DFT results

Compound	Symmetry	Case	Functional	Remark	Result
wurtzite AlN	-	O_{N}-Y_{Al} complex, in its lowest form at each charge	r2SCAN	not checked against measurements	(+1/-1) defect level above the top of the valence band 4.48 eV; pressure coefficient of the (+1/-1) charge transition level with respect to the valence band edge 21 meV/GPa; pressure coefficient of the (+1/-1) transition level relative to the conduction band, as depth below the CBM 21 meV/GPa
greenockite (CdS)	-	As_{Cd}	G0W0@r²SCAN + r²SCAN+rVV10 relaxation energies	not converged with the cell's size; not checked against measurements	(+1/0) defect level above the top of the valence band 2.18 eV
substitutional defect Ti_S in an unsupported 1T-SnS₂ sheet one monolayer thick	-	-	r²SCAN+rVV10+SOC	the same atoms are lower as another defect; an unsure charge correction; such values missed their lab check	(+2/+1) defect level above the top of the valence band 0.51 eV; (+2/+1) defect level below the bottom of the conduction band 1.44 eV; ε(+2/+1) vs. vacuum -6.60 eV
2H-MoSe₂	P6₃/mmc	P_{Se}	r²SCAN+rVV10 with HSE06 band edges	may be too deep; only probably shallow; this method missed its lab check	(0/-1) defect level above the top of the valence band 0.10 eV; (0/-1) defect level below the bottom of the conduction band 1.30 eV
rutile SnO2	P42/mnm	Er on Sn's site	DD-RSH-CAM	a lower state may be missing; the host's gap may be too wide; this method missed its lab check; 4f levels left out	(0/-1) defect level above the top of the valence band 1.75 eV; (0/-1) defect level below the bottom of the conduction band 2.39 eV
zincblende GeSi	F4̄3m	Ru_{Ge}	DD-RSH-CAM	less sure for a partly filled d or f shell; a charge may not be stable	(0/-1) defect level above the top of the valence band 0.89 eV; (0/-1) defect level below the bottom of the conduction band 0.11 eV
4H-SiC	P63mc	Ni on Si's site, on the hexagonal site of Si, net spin 1 μB at charge +1 and 2 μB at charge 0	HSE06	-	(+1/0) defect level above the top of the valence band 0.40 eV; (+1/0) defect level below the bottom of the conduction band 2.74 eV
an extra Al atom in amorphous MgSiO3	-	mean over cells' lowest sites	DD-PBE0 on r²SCAN geometries	not checked against measurements; a learned potential made the glass; charge or spin leaves the guest in some cells; an electronic state is unsure	(+1/0) defect level above the top of the valence band 6.57 eV
an extra Al atom in amorphous AlN	-	mean over cells' lowest sites	r²SCAN+rVV10 on r²SCAN geometries	not checked against measurements; a learned potential made the glass; an electronic state is unsure; a charge between them is left out, as it didn't stay on the guest	(+3/+1) defect level above the top of the valence band 1.31 eV
beta-Si3N4	P63/m	Os on Si's site, net spin 2 μB at charge +2 and 1 μB at charge +1	DD-r²SCAN	the spin is unsure	(+2/+1) defect level above the top of the valence band 0.64 eV; (+2/+1) defect level below the bottom of the conduction band 6.31 eV
interstitial Se inside the layer of free-standing Janus 2H-WSSe monolayer	-	-	HSE06	the same atoms are lower as another defect; such values missed their lab check	(+2/+1) defect level above the top of the valence band -0.03 eV; (+2/+1) defect level below the bottom of the conduction band 2.27 eV; ε(+2/+1) vs. vacuum -5.85 eV; (+1/0) defect level above the top of the valence band 0.36 eV; (+1/0) defect level below the bottom of the conduction band 1.88 eV; ε(+1/0) vs. vacuum -5.46 eV
trigonal YOF	-	Si_{F}	r²SCAN with HSE06 band edges	the host's gap may be too narrow	(0/-1) defect level above the top of the valence band 5.06 eV; (0/-1) defect level below the bottom of the conduction band 1.58 eV
Mo adatom at the Se surface of suspended single-layer Janus 2H-MoSSe	-	-	r²SCAN+rVV10	the same atoms are lower as another defect; such values missed their lab check	(+1/0) defect level above the top of the valence band 0.72 eV; (+1/0) defect level below the bottom of the conduction band 0.94 eV; ε(+1/0) vs. vacuum -5.16 eV
Al₇InN₈	Cm	Sb_{Al}, an ordered alloy, on the 2a site with 4 N neighbours at a mean 1.91 Å	HSE06	a charge may not be stable; the host's gap may be too narrow	(+2/+1) defect level above the top of the valence band 2.76 eV; (+2/+1) defect level below the bottom of the conduction band 1.79 eV; (+1/0) defect level above the top of the valence band 2.83 eV; (+1/0) defect level below the bottom of the conduction band 1.72 eV
B-Ta₂O₅	C2/c	Crᵢ	r²SCAN with HSE06 band edges	a lower state may be missing; less sure for a partly filled d or f shell; a charge may not be stable; the host's gap is unsure	(+3/+2) defect level above the top of the valence band 3.99 eV; (+3/+2) defect level below the bottom of the conduction band 0.75 eV; (+2/+1) defect level above the top of the valence band 4.08 eV; (+2/+1) defect level below the bottom of the conduction band 0.66 eV; (+1/0) defect level above the top of the valence band 4.25 eV; (+1/0) defect level below the bottom of the conduction band 0.49 eV
nitrogen interstitial embedded in the layer of an unsupported 2H-MoTe₂ monolayer	-	-	r²SCAN+rVV10+SOC	the same atoms are lower as another defect; such values missed their lab check	(+1/0) defect level above the top of the valence band 0.02 eV; (+1/0) defect level below the bottom of the conduction band 1.02 eV; ε(+1/0) vs. vacuum -4.93 eV; (0/-1) defect level above the top of the valence band 1.31 eV; (0/-1) defect level below the bottom of the conduction band -0.27 eV; ε(0/-1) vs. vacuum -3.63 eV
Bi on Ga's site in free-standing monolayer GaSe	-	-	r²SCAN+rVV10+SOC	such values missed their lab check	(+2/+1) defect level above the top of the valence band -0.27 eV; (+2/+1) defect level below the bottom of the conduction band 2.84 eV; ε(+2/+1) vs. vacuum -6.33 eV; (+1/0) defect level above the top of the valence band 0.43 eV; (+1/0) defect level below the bottom of the conduction band 2.14 eV; ε(+1/0) vs. vacuum -5.63 eV
ferroelectric orthorhombic HfO₂	-	Moᵢ	HSE06	a lower state may be missing; less sure for a partly filled d or f shell; the host's gap may be too narrow; this method missed its lab check	(+2/+1) defect level above the top of the valence band 3.43 eV; (+2/+1) defect level below the bottom of the conduction band 2.65 eV; (+1/0) defect level above the top of the valence band 4.29 eV; (+1/0) defect level below the bottom of the conduction band 1.78 eV
oxygen interstitial defect in amorphous In-Ga-Zn oxide of metal composition In:Ga:Zn = 3:1:1	-	at a site where it rests at charge 0 as a peroxide ion, with O bonded to Ga at 1.89 Å, In at 2.23 Å, and O bonded to Zn at 2.03 Å, In at 2.24 Å	HSE06	a learned potential made the glass; not checked against measurements, and a related check on crystals missed; one site in one model	(0/-2) defect level above the top of the valence band 1.83 eV
α-As₂Te₃	-	Si_{Te}, on the 4i site with 3 As neighbours at a mean 2.82 Å	r²SCAN+rVV10 with HSE06 band edges	a lower state may be missing; spin-orbit coupling matters here, and is left out; this method missed its lab check	(0/-2) defect level above the top of the valence band 0.22 eV; (0/-2) defect level below the bottom of the conduction band 0.54 eV
ferroelectric NbLiO₃	R3c	Pᵢ	HSE06	a lower state may be missing; the host's gap is unsure; this method missed its lab check	(+3/+2) defect level above the top of the valence band 4.45 eV; (+3/+2) defect level below the bottom of the conduction band 0.78 eV
interstitial N inside the layer of free-standing monolayer WSi₂N₄	-	-	dielectric-dependent range-separated hybrid r²SCAN	the same atoms are lower as another defect; an unsure charge correction; such values missed their lab check	(-1/-2) defect level above the top of the valence band 3.40 eV; (-1/-2) defect level below the bottom of the conduction band -0.14 eV; ε(-1/-2) vs. vacuum -2.39 eV
c-Si	-	Se_{Si}-Hᵢ complex, net spin 0 μB at charge +1 and 1 μB at charge 0	r2SCAN	depends on the cell's size; this method missed its lab check	(+1/0) defect level above the top of the valence band 0.76 eV; (+1/0) defect level below the bottom of the conduction band 0.01 eV
cubic Y2O3	Ia-3	interstitial Mo	r²SCAN with HSE06 band edges	a lower state may be missing; less sure for a partly filled d or f shell; the host's gap may be too narrow	(+1/0) defect level above the top of the valence band 4.17 eV; (+1/0) defect level below the bottom of the conduction band 1.49 eV
anatase (TiO₂)	-	Taᵢ	HSE06	a lower state may be missing; spin-orbit coupling matters here, and is left out; less sure for a partly filled d or f shell; an unsure finite-size correction; a charge may not be stable; the host's gap is unsure; this method missed its lab check	(+5/+4) defect level above the top of the valence band 3.51 eV; (+5/+4) defect level below the bottom of the conduction band 0.17 eV
an adatom of S on free-standing monolayer GeS (puckered)	-	-	r²SCAN+rVV10	an unsure charge correction; such values missed their lab check	(+2/+1) defect level above the top of the valence band -0.69 eV; (+2/+1) defect level below the bottom of the conduction band 2.67 eV; ε(+2/+1) vs. vacuum -6.02 eV
HfZrO4	P-1	Au on Hf's site, an ordered alloy	r²SCAN with HSE06 band edges	spin-orbit coupling matters here, and is left out; less sure for a partly filled d or f shell; a charge may not be stable; the host's gap may be too narrow	(-1/-2) defect level above the top of the valence band 3.29 eV; (-1/-2) defect level below the bottom of the conduction band 2.09 eV; (-2/-3) defect level above the top of the valence band 3.42 eV; (-2/-3) defect level below the bottom of the conduction band 1.96 eV
additional ruthenium atom in the amorphous Si₃N₄ matrix	-	mean over cells' lowest sites	r2SCAN	not checked against measurements; a learned potential made the glass; the guest binds to a flaw of the glass in some cells; inside a band	(+3/+2) defect level above the top of the valence band -0.32 eV
vanadium on Mo's site beside a vacancy of S in free-standing monolayer 2H-MoS₂	-	-	dielectric-dependent range-separated hybrid r²SCAN	such values missed their lab check	(+1/0) defect level above the top of the valence band 0.21 eV; (+1/0) defect level below the bottom of the conduction band 2.54 eV; ε(+1/0) vs. vacuum -6.45 eV; (0/-1) defect level above the top of the valence band 1.28 eV; (0/-1) defect level below the bottom of the conduction band 1.47 eV; ε(0/-1) vs. vacuum -5.38 eV
diamond (C)	-	Ge_{C}-O_{C} complex, in its lowest form at each charge	DD-r²SCAN	-	(+1/0) defect level above the top of the valence band 2.29 eV; pressure coefficient of the (+1/0) charge transition level with respect to the valence band edge -3 meV/GPa; pressure coefficient of the (+1/0) transition level relative to the conduction band, as depth below the CBM 9 meV/GPa
monoclinic ZrO₂	-	Ge_{Zr}-V_{O} complex, in its lowest form at each charge	HSE06	its two charges lie on unlike sites or axes; not checked against measurements	(+2/0) defect level above the top of the valence band 3.13 eV; pressure coefficient of the (+2/0) charge transition level with respect to the valence band edge 16 meV/GPa; pressure coefficient of the (+2/0) transition level relative to the conduction band, as depth below the CBM -20 meV/GPa
ZnGaInO₄	P2/m	Gaᵢ, with its cations ordered, in its lowest form at each charge	DD-r²SCAN	the same atoms are lower as another defect; not checked against measurements	(+3/+1) defect level above the top of the valence band 3.48 eV; pressure coefficient of the (+3/+1) charge transition level with respect to the valence band edge 7 meV/GPa; pressure coefficient of the (+3/+1) transition level relative to the conduction band, as depth below the CBM 16 meV/GPa